DFT results

Task: estimate the r2SCAN+U+rVV10 result for AgMnF₄ [No. 2].
Answer: cell volume per atom 12.4 Å³ per atom